Compound	Case	Functional	Remark	Result
amorphous Si₃N₄ with 4.3 NH₂ and 4.3 NH per 100 Å² of surface	reaction N-H* + Ru(EtCp)2 → N-Ru(EtCp)* + EtCpH (Ru(EtCp)2 = bis(ethylcyclopentadienyl)ruthenium) at a full inhibitor layer of benzoic acid (bound by PhCOOH + NH2* → C7H5O2* + NH3; 4.3 per nm²), cell footprint 1.16 nm²	r2SCAN+rVV10	not checked against measurements; from a constrained structure, not a true saddle; its edge-sharing tetrahedra may be unusually reactive; one patch of a glass that a learned potential made; the slab has a lower form	E_TS relative to the separated reactants 9.24 eV; reaction barrier from the adsorbed state 9.94 eV; ΔE_TS = E_TS(with inhibitor) − E_TS(without inhibitor), best site on each surface 7.63 eV
a-SiO₂ with a surface OH coverage of 4.1 per nm²	reaction O-H* + RuCpEt(CO)2 → O-RuEt(CO)2* + CpH (RuCpEt(CO)2 = dicarbonyl(cyclopentadienyl)(ethyl)ruthenium) at a full inhibitor layer of (dimethylamino)trimethylsilane (bound by SiMe3(NMe2) + H* → SiC3H9* + C2H7N; 2.8 per nm²), less one molecule per cell,, cell footprint 1.45 nm²	HSE06-D3(BJ)//r2SCAN+rVV10	not checked against measurements; one patch of a glass that a learned potential made; the slab has a lower form	E_TS relative to the separated reactants 1.17 eV; reaction barrier from the adsorbed state 1.97 eV; ΔE_TS = E_TS(with inhibitor) − E_TS(without inhibitor), best site on each surface 0.69 eV; ΔE_rxn (separated reactants → adsorbed products) 0.69 eV; reaction energy including product desorption, relative to the separated reactants 1.52 eV